Calculations on a complex of a calcium-for-aluminum substitution and a zinc-for-aluminum substitution in w-AlN (charge -1, spin 1/2, about Cs symmetry, nucleus: Zn with 4 N at 1.99 to 2.03 Å, part of the defect, 2.03 Å from the atom with the most spin) with r2SCAN on HSE06 geometries (remark: the isotropic part lacks core polarization) yield an isotropic ⁶⁷Zn hyperfine coupling a of -22.9 MHz and an axial ⁶⁷Zn hyperfine coupling b (A∥ = a + 2b) of 3.45 MHz.
With HSE06 on r2SCAN geometries, we obtain for an O atom (bonded to 3 In; 3.65 Å from the defect) at an O vacancy (charge 0; the missing O was bonded to 3 In; nearest metals In at 1.7 Å, In at 2.1 Å, In at 3.4 Å, In at 3.6 Å and In at 3.8 Å) in amorphous indium zinc oxide with an atomic In:Zn ratio of 2:1 (remark: such values missed their lab check; a learned potential made the glass; it may ionize in a larger cell) a quadrupole coupling C_Q of ¹⁷O of 5.35 MHz.
With RPBE on r2SCAN geometries, we obtain for palladium diffusion by exchange with a vacancy in orthorhombic Si1 Ti1 (space group No. 62) (on the Ti site, paired with a V_Ti, axes b < c < a, rich limits from the pure elements or spontaneous vacancy formation, competing phases ignored) (remark: the same calculation in r2SCAN missed its lab check; diffusion in real samples may be far faster) an activation energy of diffusion with equilibrium vacancies (Ti-rich) of 5.74 eV and an activation energy of diffusion with equilibrium vacancies (Si-rich) of 4.26 eV.
With r²SCAN, we obtain for CeO2 (space group Fm-3m) (fluorite-type structure, in tension along [100], other stresses relaxed) (remark: run without spin, though a magnetic state lies lower at the highest stress; past the first instability in r2SCAN) a strain energy (at 7.5% tensile strain) of 69.1 meV/atom, a strain energy (at 10% tensile strain) of 120.3 meV/atom, a strain energy (at 12.5% tensile strain) of 184.3 meV/atom, a strain energy (at 15% tensile strain) of 260.1 meV/atom, a strain energy (at 17.5% tensile strain) of 346.9 meV/atom and a strain energy (at 20% tensile strain) of 443.9 meV/atom.
With RPBE ΔSCF on r2SCAN+rVV10 geometries, we obtain for an F atom (bonded to Al of the surface; one of 3 alike) of reacted SF6 (split into F3S (with no bond to the surface) and 3 × F (on Al)) on clean Al(111) (areal coverage of 0.91 per square nanometer) (remark: not checked against measurements; other products may be lower) a core-level F 1s binding-energy shift (relative to F bonded to S in gaseous SF6, after adding the adsorbate-free surface's work function) of -6.79 eV.
With DD-RSH-CAM, we obtain for As on Te's site in zinc-blende CdTe (space group F-43m) a distance from the As atom to its nearest neighbour, Cd (charge +1) of 2.65 Å, a displacement of the As atom from the lattice site (charge +1) of 0.90 Å, a distance from the As atom to its nearest neighbour, Cd (charge 0) of 2.61 Å and a displacement of the As atom from the lattice site (charge 0) of 0.07 Å.
With r2SCAN+rVV10, we obtain for a shorted capacitor of wurtzite AlN (0001) between Pt(111) electrodes (8 cation planes thick, fcc Pt strained to fit the film, abrupt single-domain model, with 1/3 H added for each outermost cation at its top interface, polarized away from the top interface) (remark: the same calculation in HSE06 missed its lab check; an electrode reconstructed) an electron barrier (interface that the polarization points away from) of 3.35 eV, an electron barrier (interface that the polarization points toward) of 3.49 eV, a hole barrier (interface that the polarization points away from) of 1.58 eV and a hole barrier (interface that the polarization points toward) of 1.44 eV.
Calculations on a surface Cu atom (bonded to 9 Cu, and to Sb of the adsorbate; level with the adsorbate-free surface's top heavy atom; one of 2 alike) beside intact adsorbed Sb(NMe2)3 on clean Cu(111) (areal coverage of 1.14 per square nanometer) with r2SCAN ΔSCF on r2SCAN+rVV10 geometries (remark: its lab check passed, but had no case like this) yield a core-level Cu 2p3/2 binding energy (from the Fermi level, calibrated to one measured line) of 932.78 eV, a core-level Cu 2p3/2 binding-energy shift (relative to the substrate's own line) of -0.02 eV, an initial-state part of the Cu 2p3/2 shift (relative to the substrate's own line) of -0.14 eV and a final-state (screening) part of the Cu 2p3/2 shift (relative to the substrate's own line) of 0.12 eV.